DFT results

[r2SCAN+rVV10] Mg-Ge co-doped wurtzite AlN with 12.5% Mg and 12.5% Ge on the cation sites, unstressed, disorder represented by a single Al36Mg6Ge6N48 quasirandom cell: ECN(Al) = 3.9, average bond distance of Al to its bonded neighbors = 1.888 Å, ECN(Ge) = 3.9, average bond distance of Ge to its bonded neighbors = 1.875 Å, ECN(Mg) = 3.9, average bond distance of Mg to its bonded neighbors = 2.033 Å
[LAK on r2SCAN geometries] a-InGaZnO (In:Ga:Zn = 3:1:2), O atom (bonded to 1 In and 3 Zn; 3.23 Å from the defect) at an O vacancy holding one H (charge -1; as H on metal; the missing O was bonded to 2 In and 2 Zn; nearest metals In at 1.3 Å, In at 1.7 Å, In at 2.8 Å, Zn at 3.8 Å and Ga at 3.8 Å) (remark: such values missed their lab check; a learned potential made the glass; metals trap two of the electrons, and in HSE06 such forms are almost never as stable as charge +1): ¹⁷O quadrupole coupling constant (C_Q) = -2.46 MHz
[transition-state theory with Eckart tunneling on ωB97M-V//ωB97X-D3(BJ)] MoO2F2 + SiH4 → MoH(O)(SiH3O)F2 (addition, gas phase) (remark: not checked against measurements; may be far slower at low pressure): log10 k_HPL at 100 °C (k in cm³/molecule/s) = -24.1, log10 k_HPL at 200 °C (k in cm³/molecule/s) = -21.8, log10 k_HPL at 300 °C (k in cm³/molecule/s) = -20.3, log10 k_HPL at 400 °C (k in cm³/molecule/s) = -19.2
[rev-vdW-DF2] copper replacing one silicon atom 4.5 Å beneath the tetragonal MoSi2(110) surface terminated by molybdenum and silicon (remark: this method missed its lab check on pure metals; run without spin, though it may be magnetic): substitution energy of Cu for Si relative to bulk Cu and bulk Si = 1.71 eV
[scalar-relativistic LDA] Mo + Au system (two neutral atoms in free space), lowest potential curve found, separated-atom asymptote set to zero (remark: not checked against measurements): pair interaction energy at an interatomic distance of 0.35 Å = 11026.2 eV, pair interaction energy at an interatomic distance of 0.4 Å = 7573.6 eV, pair interaction energy at an interatomic distance of 0.45 Å = 5275.5 eV, pair interaction energy at an interatomic distance of 0.5 Å = 3748.4 eV, pair interaction energy at an interatomic distance of 0.6 Å = 2041.6 eV, pair interaction energy at an interatomic distance of 0.7 Å = 1183.3 eV
[HSE06 on r2SCAN geometries] a-InGaZnO (In:Ga:Zn = 5:1:3), O atom (bonded to 2 In and 2 Zn; 3.88 Å from the defect) at interstitial H (charge +1; as a hydroxyl; nearest metals Zn at 2.4 Å, In at 2.7 Å, Ga at 2.8 Å, In at 2.8 Å and Zn at 3.0 Å) (remark: such values missed their lab check; a learned potential made the glass): ¹⁷O quadrupole coupling constant (C_Q) = 2.25 MHz
[transition-state theory on CCSD(T)//PBE0-D3(BJ)] gas-phase reaction GeMe3(NEtMe) → GeHMe3 + MeN=CHMe (remark: not checked against measurements): log10 of the high-pressure-limit rate constant in s⁻¹ at 200 °C = -22.0, log10 of the high-pressure-limit rate constant in s⁻¹ at 300 °C = -15.8, log10 of the high-pressure-limit rate constant in s⁻¹ at 400 °C = -11.4
[harmonic transition-state theory on RPBE//rev-vdW-DF2] the reaction N2H4* → 2 NH2* on Mo(110) precovered with 10.7 F per nm², 1.12 nm² cell (remark: the layer has a lower arrangement that the search missed): log10 k_fwd (s⁻¹) at 200 °C = 5.1, log10 k_fwd (s⁻¹) at 300 °C = 6.6, log10 k_fwd (s⁻¹) at 400 °C = 7.7, log10 of the site-normalized backward rate constant in s⁻¹ at unit coverages, 300 °C = -10.0
[PBEsol ΔSCF on HSE06 geometries] orthorhombic Hf0.5Zr0.5O2(100) on amorphous SiO2, Hf atom (bonded to 7 O at 2.04 to 2.28 Å; 2.5 Å from the defect's centre; 1.4 Å into the orthorhombic Hf0.5Zr0.5O2 from the interface) at an O vacancy (charge 0; 0.7 Å into the amorphous SiO2 from the interface) in a stack (remark: atoms' shifts narrowly missed their lab check; one small model of the interface; the alloy is an ordered stand-in; atoms move off their sites; the frozen core made Hf's shifts 21% too large in test molecules): core-level Hf 4f binding-energy shift (relative to the mean line inside the orthorhombic Hf0.5Zr0.5O2 without the defect) = 0.18 eV, initial-state part of the Hf 4f shift (relative to the mean line inside the orthorhombic Hf0.5Zr0.5O2 without the defect) = 0.07 eV, Hf 4f ΔBE, final-state part (ref. mean line inside defect-free o-Hf0.5Zr0.5O2) = 0.11 eV
[ωB97X-D3(BJ)] gaseous ZrOBr⁻, singlet, anion of: bromooxozirconium: Hirshfeld partial charge on zirconium = -0.09 e, Hirshfeld partial charge on oxygen = -0.54 e, Hirshfeld partial charge on bromine = -0.37 e
[r2SCAN+rVV10] dimerized Si(100) (2×1) with a monolayer of Br, one on each dimer atom, surface Si atom (bonded to 4 Si; 3.3 Å below the surface's top heavy atom; one of 8 alike): shortest Si–Si bond length = 2.35 Å, length of the longest silicon–silicon bond = 2.37 Å
[r2SCAN on r2SCAN+rVV10 geometries] amorphous Hf2Si2O5N2, reaction Si-O + H2O → Si-OH + H-O of one molecule with one Si-O bond, at one 1.59 Å bond picked as typical, with the attacked Si bonded to 3 O and 1 N, and the leaving O to 2 Si at an angle of 171° to the bond (remark: barely checked against measurements; a learned potential made the glass; other bonds change too; probably about 0.2 eV too low, to judge by coupled cluster on molecules; the search is unsure in glasses with a metal; the highest of 2 saddles; includes the molecule's move from another atom, where it may react more easily; the attacked bond doesn't fully break; a higher saddle may lie on the way): ΔE‡ relative to the molecule's lowest minimum beside the bond = 2.81 eV
[r²SCAN] zincblende InP, B interstitial (B_i), charge state +1: distance from B to each of its 3rd to 4th closest In neighbors = 3.12 Å, B–In stretching force constant for the 3rd to 4th nearest In atoms = 0.3 eV/Å²
[ωB97M-V//PBE0-D3(BJ)] gas-phase reaction LaCp3 + HF → LaCp2F + CpH (remark: not checked against measurements): ΔH_298K for the reaction = -7.7 kJ mol⁻¹, Gibbs free energy of reaction at 298 K and 1 bar = -29 kJ mol⁻¹, Gibbs free energy of reaction at 500 K and 1 bar = -43 kJ mol⁻¹, Gibbs free energy of reaction at 700 K and 1 bar = -56 kJ mol⁻¹
[HSE] 4H-SiC in P63mc, Li on C's site, 4H polytype, quasi-cubic (k) C site, charge +3, Li relaxed off the site, like an interstitial beside a vacancy (remark: from a small supercell, whose images affect the defect strongly): 7th shortest Li···Si contact distance among Si atoms adjacent to Li or to its initial position = 3.68 Å, longitudinal spring constant between lithium and its 7th nearest silicon atom among the neighbors of its relaxed and initial positions = -0.1 eV/Å²
[r2SCAN-D4//ωB97X-D3(BJ)] gaseous Ir(C2H5)Cl2 (remark: a species has a lower, rearranged form; strong spin-orbit coupling is left out): S–T gap (E_singlet − E_triplet) = 24.4 kJ mol⁻¹